GeSi7 (space group Cm, No. 8) was studied in DFT (r2SCAN) (remark: doubtful), where its me* equals 0.26 m₀.
C6H6N4O2 (space group P-1) (+2% biaxial strain in the (100) plane) was studied in HSE06+D3(BJ) (remark: doubtful), where its me* equals 2.20 m₀.
Pb2TiCaO6 (space group P4mm, No. 99) (+0.75% biaxial strain in the (001) plane) was studied in DFT-PBEsol, where its me* equals 0.36 m₀.
Within rev-vdW-DF2, Mo2ZrO8 (space group P-3m1, No. 164) (at 3 GPa) is found to have a me* of 0.86 m₀.
NbTl2SCl5 (space group I4mm, No. 107) was studied in DFT (r2SCAN), where its me* equals 1.51 m₀.
Within DFT-PBEsol, Be2CdS2Se (space group R3m, No. 160) is found to have a me* of 0.23 m₀.
Within mBJ, ZnCdTe2 (space group Pna2_1, No. 33) (-3.6% uniaxial strain along [001]) is found to have a me* of 0.26 m₀.
Au2RbPSe4 (space group I222, No. 23) (+2.25% biaxial strain in the (001) plane, other dimensions held) was studied in hybrid DFT (HSE06), where its me* equals 0.37 m₀.